Simulation summary

According to RPBE, a Si dangling bond (backed by three N) near the interface of Si3N4 on the polar faces of GaN (1.0 Å into the amorphous Si3N4 from interface 2, the N face, (000-1), of GaN against Si3N4, total charge 0, reaction: Si• + H2 → Si-H + H) (remark: one path at one site in one model; the products have a lower arrangement; not checked against measurements) has an energy of the final state with respect to the neutral dangling bond plus free H₂ of 1.05 eV.
According to r²SCAN+rVV10, an N dangling bond bonded to two Ga and one Al, close to the interface of Si₃N₄ on polar Al₀.₂₅Ga₀.₇₅N faces (1.0 Å into the Al0.25Ga0.75N from interface 2, the N face, (000-1), of Al0.25Ga0.75N against Si3N4, total charge 0, reaction: N• + H2 → N-H + H) (remark: one path at one site in one model; the bonds that change differ from those named; the released atom ends up bonded, not free; an end point may not be fully relaxed; the path dips below its end; not checked against measurements) has an energy of the final state with respect to the neutral dangling bond plus free H₂ of 0.13 eV.
According to r²SCAN+rVV10, a Si dangling bond (backed by three O) near the interface of SiO2 on Si0.75Ge0.25(110) strained to Si (4.3 Å into the amorphous SiO2 from interface 2, total charge 0, reaction: Si• + H2 → Si-H + H) (remark: one path at one site in one model; the products have a lower arrangement; the same calculation in HSE06 missed its lab check) has an energy of the final state with respect to the neutral dangling bond plus free H₂ of 0.39 eV.
At the HISS level, a C dangling bond (backed by three Si) near the interface of SiO2 on the polar faces of 4H-SiC (model 4) (0.8 Å into the 4H-SiC from interface 2, the C face, (000-1), of 4H-SiC against SiO2, total charge 0, reaction: C• + H2 → C-H + H) (remark: one path at one site in one model; the products have a lower arrangement; the same calculation in HSE06 missed its lab check) shows an energy of the final state with respect to the neutral dangling bond plus free H₂ of 0.54 eV.
According to RPBE, an N DB with three Ga back bonds near the SiO₂/GaN interfaces on the polar faces (1.0 Å into the GaN from interface 2, the N face, (000-1), of GaN against SiO2, total charge 0, reaction: N• + H2 → N-H + H) (remark: one path at one site in one model; the products have a lower arrangement; not checked against measurements) has an energy of the final state with respect to the neutral dangling bond plus free H₂ of 0.63 eV.
At the HSE level, a Si dangling bond (backed by three Si, a model of the Pb1 centre) near the interface of SiO2 on Si(001) (0.6 Å into the Si from interface 2, total charge 0, reaction: Si• + H2 → Si-H + H) (remark: one path at one site in one model; the products have a lower arrangement; this method missed its lab check) shows an energy of the final state with respect to the neutral dangling bond plus free H₂ of 1.15 eV.